Calculated properties

4H-SiC [#186], Be_C defect, 4H polytype, charge +2, on the C site with 4 Si at 1.89 Å by r²SCAN (remark: such values missed their lab check) -> initial-state C 1s binding-energy shift from the perfect crystal (one atom 2.2 Å from the defect's centre) 1.81 eV, initial-state C 1s binding-energy shift from the perfect crystal (one atom 2.4 Å from the defect's centre, the lower in value of 2 sorts there) 1.57 eV, initial-state C 1s binding-energy shift from the perfect crystal (one atom 2.4 Å from the defect's centre, the higher in value of 2 sorts there) 1.63 eV, initial-state C 1s binding-energy shift from the perfect crystal (one atom 3.1 Å from the defect's centre) 1.12 eV, initial-state C 1s binding-energy shift from the perfect crystal (one atom 3.2 Å from the defect's centre, the lower in value of 2 sorts there) 0.91 eV, initial-state C 1s binding-energy shift from the perfect crystal (one atom 3.2 Å from the defect's centre, the higher in value of 2 sorts there) 1.17 eV